compound	space group	case	functional	remark	result
Al	Fm-3m, No. 225	free-standing [100] NW (diameter 2.35 nm), 109-atom repeat unit	DFT (r2SCAN)	not checked against measurements	E − E<sub>bulk</sub> per atom at 0 K 0.199 eV per atom; (E − E<sub>bulk</sub>)/A at 0 K (A the nominal surface area) 1.18 J/m²
Cu	Fm-3m, No. 225	freestanding 0.76-nm-thick (110)-oriented thin film, number of atomic layers N = 6	DFT (r2SCAN)	not checked against measurements	E − E<sub>bulk</sub> per atom at 0 K 0.342 eV per atom; (E − E<sub>bulk</sub>)/A at 0 K (A the nominal surface area) 1.82 J/m²
RhAl	Pm-3m, No. 221	free-standing [111] NW (diameter 0.81 nm), 20 atoms/cell, cell formula Al<sub>10</sub>Rh<sub>10</sub>	PBEsol on rescaled r2SCAN geometries	not checked against measurements	E − E<sub>bulk</sub> per atom at 0 K 1.011 eV per atom; (E − E<sub>bulk</sub>)/A at 0 K (A the nominal surface area) 2.49 J/m²
CoAl	Pm-3m, No. 221	free-standing [100] NW (diameter 0.45 nm), 4 atoms/cell, cell formula Al<sub>2</sub>Co<sub>2</sub>	r2SCAN on rescaled PBEsol geometries	not checked against measurements	E − E<sub>bulk</sub> per atom at 0 K 1.723 eV per atom; (E − E<sub>bulk</sub>)/A at 0 K (A the nominal surface area) 2.77 J/m²
Mo	Im-3m	free-standing 2.28 nm thick (111) film, 25 atomic layers	PBEsol on rescaled r2SCAN geometries	not checked against measurements	E − E<sub>bulk</sub> per atom at 0 K 0.284 eV per atom; (E − E<sub>bulk</sub>)/A at 0 K (A the nominal surface area) 3.35 J/m²
Ir	Fm-3m	free-standing 1.68 nm diameter [100] nanowire, 60 atoms per repeat	PBEsol on rescaled r2SCAN geometries	not checked against measurements	E − E<sub>bulk</sub> per atom at 0 K 0.747 eV per atom; (E − E<sub>bulk</sub>)/A at 0 K (A the nominal surface area) 3.56 J/m²
CoSi	P2<sub>1</sub>3, No. 198	free-standing [111] NW (diameter 0.59 nm), 20 atoms/cell, cell formula Co<sub>10</sub>Si<sub>10</sub>	RPBE on rescaled r2SCAN geometries	not checked against measurements	E − E<sub>bulk</sub> per atom at 0 K 1.050 eV per atom; (E − E<sub>bulk</sub>)/A at 0 K (A the nominal surface area) 2.30 J/m²
Co	P63/mmc	free-standing 0.61 nm diameter [2-1-10] nanowire, 7 atoms per repeat	RPBE on rescaled PBEsol geometries	not checked against measurements	E − E<sub>bulk</sub> per atom at 0 K 1.016 eV per atom; (E − E<sub>bulk</sub>)/A at 0 K (A the nominal surface area) 2.30 J/m²
Os	P6<sub>3</sub>/mmc, No. 194	freestanding 0.43-nm-thick (0001)-oriented thin film, number of atomic layers N = 2	DFT (r2SCAN)	not checked against measurements	E − E<sub>bulk</sub> per atom at 0 K 1.222 eV per atom; (E − E<sub>bulk</sub>)/A at 0 K (A the nominal surface area) 3.01 J/m²
Ag	Fm-3m, No. 225	freestanding 1.42-nm-thick (111)-oriented thin film, number of atomic layers N = 6	PBEsol on rescaled r2SCAN geometries	not checked against measurements	E − E<sub>bulk</sub> per atom at 0 K 0.149 eV per atom; (E − E<sub>bulk</sub>)/A at 0 K (A the nominal surface area) 1.01 J/m²
Ru	P63/mmc	free-standing 0.8 nm diameter [2-1-10] nanowire, 10 atoms per repeat	RPBE on rescaled r2SCAN geometries	not checked against measurements	E − E<sub>bulk</sub> per atom at 0 K 1.228 eV per atom; (E − E<sub>bulk</sub>)/A at 0 K (A the nominal surface area) 2.84 J/m²
NiAl	Pm-3m, No. 221	free-standing [100] NW (diameter 0.56 nm), 6 atoms/cell, cell formula Al<sub>3</sub>Ni<sub>3</sub>	DFT (r2SCAN)	not checked against measurements; magnetic here, unlike the bulk, perhaps spuriously	E − E<sub>bulk</sub> per atom at 0 K 1.262 eV per atom; (E − E<sub>bulk</sub>)/A at 0 K (A the nominal surface area) 2.41 J/m²
NiSi2	Fm-3m	free-standing 1.86 nm thick (111) film, 18 atomic layers, both faces Si-terminated and cut 0.78 Å above the next Ni layer	RPBE on rescaled r2SCAN geometries	not checked against measurements	E − E<sub>bulk</sub> per atom at 0 K 0.082 eV per atom; (E − E<sub>bulk</sub>)/A at 0 K (A the nominal surface area) 0.91 J/m²
IrAl	Pm-3m, No. 221	freestanding 0.85-nm-thick (110)-oriented thin film, number of atomic layers N = 4	DFT (r2SCAN)	not checked against measurements	E − E<sub>bulk</sub> per atom at 0 K 0.421 eV per atom; (E − E<sub>bulk</sub>)/A at 0 K (A the nominal surface area) 2.13 J/m²
Ta	Im-3m, No. 229	freestanding 3.04-nm-thick (110)-oriented thin film, number of atomic layers N = 13	PBEsol on rescaled r2SCAN geometries	not checked against measurements	E − E<sub>bulk</sub> per atom at 0 K 0.189 eV per atom; (E − E<sub>bulk</sub>)/A at 0 K (A the nominal surface area) 2.59 J/m²
WC	P-6m2, No. 187	freestanding 4.97-nm-thick (0001)-oriented thin film, atomic layers: 35, termination: W on both faces	DFT (r2SCAN)	not checked against measurements	E − E<sub>bulk</sub> per atom (0 K, μ of excess atoms set to that of metallic W) 0.093 eV per atom; excess energy normalised by nominal surface area (T = 0 K, extra atoms referred to tungsten metal) 3.54 J/m²
RuSi	Pm-3m, No. 221	free-standing [100] NW (diameter 0.93 nm), 16 atoms/cell, cell formula Ru<sub>8</sub>Si<sub>8</sub>	PBEsol on rescaled r2SCAN geometries	not checked against measurements	E − E<sub>bulk</sub> per atom at 0 K 0.822 eV per atom; (E − E<sub>bulk</sub>)/A at 0 K (A the nominal surface area) 2.48 J/m²